[harmonic transition-state theory on RPBE//rev-vdW-DF2] elementary step *H2O + *I → *HI + *OH on the Si-terminated (011) surface of PtSi (b < a < c setting): log10 of the forward rate coefficient in s⁻¹ per surface site at 200 °C, for unit coverages of the reactants = 7.3, log10 of the forward rate coefficient in s⁻¹ per surface site at 300 °C, for unit coverages of the reactants = 8.2, log10 of the forward rate coefficient in s⁻¹ per surface site at 400 °C, for unit coverages of the reactants = 8.8, log10 kb (s⁻¹ per site, unit coverages) at 300 °C = 9.3
[harmonic transition-state theory on r²SCAN+rVV10//rev-vdW-DF2] decomposition of surface-bound Ta(CO)4 to surface-bound Ta(CO)3 and CO on silicon-terminated TaSi2(10-12) (remark: the same calculation in rev-vdW-DF2 missed its lab check on barriers; the surface itself rearranges; the barrier may be too low, as DFT didn't follow the whole path): log10(kf/s⁻¹) at 200 °C = 9.3, log10(kf/s⁻¹) at 300 °C = 10.0, log10(kf/s⁻¹) at 400 °C = 10.5
[harmonic transition-state theory on r²SCAN+rVV10//rev-vdW-DF2] CH3C(CH)OH(a) → CH2C(CH)OH(a) + H(a) on the Ru(0001) facet (remark: the same calculation in rev-vdW-DF2 missed its lab check on barriers): log10(kf/s⁻¹) at 200 °C = 6.7, log10(kf/s⁻¹) at 300 °C = 7.9, log10(kf/s⁻¹) at 400 °C = 8.8, log10 kb (s⁻¹ per site, unit coverages) at 300 °C = 4.5
[harmonic transition-state theory on RPBE//rev-vdW-DF2] reaction NH3* + O* → NH2* + OH* on the Mo(321) surface (remark: a lower minimum lies just before the saddle): log10 of the forward rate coefficient in s⁻¹ per surface site at 200 °C, for unit coverages of the reactants = 7.0, log10 of the forward rate coefficient in s⁻¹ per surface site at 300 °C, for unit coverages of the reactants = 7.8, log10 of the forward rate coefficient in s⁻¹ per surface site at 400 °C, for unit coverages of the reactants = 8.5